Computed values

[SCAN] magnesium cadmium sulfide Mg₅Cd₃S₈ (space group P4̄), neutral Mgᵢ center, 32-atom supercell, elemental reference states (remark: doubtful: it includes the strain energy of another functional's geometry): formation energy = 1.8 eV
[r2SCAN] Rb2Al2Se3S (space group Pm): calculated band gap = 3.3 eV
[HSE06] 2H-barium nickelate (space group P6₃/mmc), Br_O center, 5.56% Br doping: lattice constant a = 5.771 Å, lattice constant c = 4.877 Å, mean distance from the doped site to its 2 nearest neighbours = 2.449 Å, change in volume per atom = 5.598 %
[HISS] silver copper titanium sulfide AgCu₂TiS₄ (space group I4̄2m), Br_S center, 1 out of 16: density of states within about 0.4 eV of the Fermi level = 0.482 states/eV per atom